reconstructed OH-terminated a-SiO2 surface, recoil ejection of Si(OH) from the surface, single trajectory, recoil energy 25.65 eV, whole Si(OH) group kicked along the outward surface normal, 3 Si–O bonds to the surface, group's Si atom 1.69 Å below the topmost atom, 1.45 nm² cell, 0 K
functional: r2SCAN molecular dynamics
remark: a learned potential made the glass
mag. moment on the Si(OH) (atomic spheres, 5.13 fs): 0.00 μ_B
mag. moment on the Si(OH) (atomic spheres, 10.38 fs): 0.00 μ_B
mag. moment on the Si(OH) (atomic spheres, 17.06 fs): 0.33 μ_B
mag. moment on the Si(OH) (atomic spheres, 24.55 fs): 0.37 μ_B
mag. moment on the Si(OH) (atomic spheres, 33.16 fs): 0.14 μ_B
mag. moment on the Si(OH) (atomic spheres, 43.54 fs): 0.01 μ_B